{"formula": "TaMoPt2", "sg": "P4/mmm", "xc": "DFT-r2SCAN", "computed band gap including spin-orbit coupling [eV]": 0.00}
{"formula": "Rb3ThCl7", "sg": "Cm", "xc": "r²SCAN + SOC", "valence-band spin splitting [meV]": 0.00, "SOC-induced conduction-band spin splitting [meV]": 14, "conduction band spin splitting parameter α_c [eV Å]": 0.05}
{"formula": "Sc5Ni3", "sg": "P63/mcm", "xc": "DFT-r2SCAN", "R(450 nm) [%]": 55, "R(550 nm) [%]": 55, "R(633 nm) [%]": 49, "R(650 nm) [%]": 49}
{"formula": "Th2IrAs2", "sg": "P6_3/mmc, #194", "xc": "DFT-r2SCAN", "average interband ε₂ between 800 and 2500 nm": 19}
{"formula": "Rb2HgSe2", "sg": "Ibam, #72", "xc": "r²SCAN+rVV10", "average Bader volume of Rb [Å³]": 30.5, "average Bader volume of Hg [Å³]": 23.8, "average Bader volume of Se [Å³]": 43.9}
{"formula": "Na2CaHfO4", "sg": "P2/m", "xc": "DFT-r2SCAN", "CBM effective mass [m_0]": 1.00}
{"formula": "K2Li2PaSe4", "sg": "C2/m, #12", "xc": "r²SCAN+rVV10", "K 3p PDOS per atom integrated over occupied states": 6.0, "mean energy of the filled potassium 3p states measured from the valence band edge [eV]": -14.76, "Pa 6d PDOS per atom integrated over occupied states": 2.4, "Pa 5f PDOS per atom integrated over occupied states": 1.8, "mean energy of the filled protactinium 5f states measured from the valence band edge [eV]": -1.01, "Se 4p PDOS per atom integrated over occupied states": 4.9}
{"formula": "orthorhombic copper metagermanate", "sg": "Pmma, #51", "xc": "DFT-r2SCAN", "magnetic moment per atom [μB/atom]": 0.00}
{"formula": "Ta4MoOSe9", "sg": "R3m, #160", "xc": "DFT-HSE06", "magnitude of the largest Ta magnetic moment within atomic spheres [μB]": 0.37}
{"formula": "K2CeReO6", "sg": "P4mm, #99", "xc": "r²SCAN+U", "hole effective mass in the ab plane [m_0]": 0.70, "hole eff. mass (c direction) [m_0]": 23}
{"formula": "Co3Ga4", "sg": "R-3m, #166", "xc": "DFT-r2SCAN", "orbital-resolved DOS at E_F for Co 3d (eV⁻¹ per Co atom)": 1.09, "orbital-resolved DOS at E_F for Ga 4s (eV⁻¹ per Ga atom)": 0.027, "orbital-resolved DOS at E_F for Ga 4p (eV⁻¹ per Ga atom)": 0.19}
{"formula": "Li2CaNbF8", "sg": "I-4, #82", "xc": "DFT-r2SCAN", "distance between the nearest lithium and fluorine atoms [Å]": 1.88, "distance between the nearest niobium and fluorine atoms [Å]": 2.09, "distance between the nearest calcium and fluorine atoms [Å]": 2.31}
{"formula": "SrCoRhO6", "sg": "P1, #1", "xc": "r²SCAN+U", "effective mass of holes in a direction inclined at 22° to [10−1] [m_0]": 4.8, "hole effective mass at 24° from the b axis [m_0]": 6.2, "effective mass of holes in a direction inclined at 5° to [1−11] [m_0]": 7.8}
{"formula": "ZrMoO4", "sg": "C2/m, #12", "xc": "r²SCAN+U", "Zr 4d PDOS per atom integrated over occupied states": 1.7, "mean energy of the filled zirconium 4d states measured from the valence band edge [eV]": -4.56, "Mo 4d PDOS per atom integrated over occupied states": 3.7, "mean energy of the filled molybdenum 4d states measured from the valence band edge [eV]": -3.57, "O 2p PDOS per atom integrated over occupied states": 4.9, "mean energy of the filled oxygen 2p states measured from the valence band edge [eV]": -3.68}
{"formula": "Ag6Au2Ga", "sg": "C2/m, #12", "xc": "DFT-r2SCAN", "volume per atom [Å³/atom]": 17.3}
{"formula": "CeZnGe", "sg": "P6_3/mmc, #194", "xc": "DFT-r2SCAN", "Ge 4s PDOS per atom integrated over occupied states": 1.4, "band center ε_4s − E_F of occupied Ge states [eV]": -8.69, "Ge 4p PDOS per atom integrated over occupied states": 3.4, "band center ε_4p − E_F of occupied Ge states [eV]": -2.36}
{"formula": "Y2ScNi2", "sg": "C2/m", "xc": "DFT-r2SCAN", "elastic constant C44 [GPa]": 31.4, "elastic constant C55 [GPa]": 22.1, "elastic constant C66 [GPa]": 34.9, "elastic constant C15 [GPa]": 1.9, "elastic constant C25 [GPa]": 2.6, "elastic constant C35 [GPa]": -5.2}
{"formula": "Ti2PtZn2", "sg": "I4/mmm", "xc": "DFT-r2SCAN", "magnetic moment per atom [μB/atom]": 0.00}
{"formula": "Sr2Pd2Sb", "sg": "C2/c, #15", "xc": "r²SCAN+rVV10", "elastic constant C44 [GPa]": 29.1, "elastic constant C55 [GPa]": 30.2, "elastic constant C66 [GPa]": 28.5, "elastic constant C15 [GPa]": -7.1, "elastic constant C25 [GPa]": 2.8, "elastic constant C35 [GPa]": -5.6}
{"formula": "FeUCl6", "sg": "C2/m, #12", "xc": "r²SCAN+U+rVV10", "average Bader charge of Fe [e]": 1.38, "average Bader charge of U [e]": 2.41, "average Bader charge of Cl [e]": -0.63}
{"formula": "Sc5ZnIn3", "sg": "P6_3/mcm, #193", "xc": "DFT-r2SCAN", "elastic constant C11 [GPa]": 156, "elastic constant C12 [GPa]": 42.9, "elastic constant C13 [GPa]": 36.4, "elastic constant C33 [GPa]": 116, "elastic constant C44 [GPa]": 43.1}
{"formula": "SrPdPt2O6", "sg": "Cmmm, #65", "xc": "DFT-r2SCAN", "shear modulus μ [GPa]": 62.7, "modulus of elasticity in tension [GPa]": 170, "Poisson's ratio (μ)": 0.35, "density [g/cm^3]": 9.18, "bulk modulus of elasticity [GPa]": 193, "A_U": 1.1}
{"formula": "Mg8AgIn2", "sg": "P4/mmm, #123", "xc": "DFT-r2SCAN", "distance between the nearest magnesium and silver atoms [Å]": 2.78, "distance between the nearest magnesium and indium atoms [Å]": 3.12, "shortest Mg–Mg bond length [Å]": 3.12}
{"formula": "Mg2Co5SiB2", "sg": "P4/mbm", "xc": "DFT-r2SCAN", "magnesium electric field gradient (V_zz) [×10²¹ V/m²]": 0.77, "Mg-site field-gradient asymmetry parameter": 0.59, "abs(C_Q) for Mg [MHz]": 3.70, "highest-frequency Mg NQR line [MHz]": 1.05, "silicon electric field gradient (V_zz) [×10²¹ V/m²]": 3.06, "Si-site field-gradient asymmetry parameter": 0.00}